| formula | space group | case | theory | remark | binding energy of one added Cl atom [eV] |
|---|---|---|---|---|---|
| Gd2SrO4 | Pnma, no. 62 | Cl in an interstitial position | r²SCAN | with one O atom pushed out of its site, with the framework broken | -1.62 |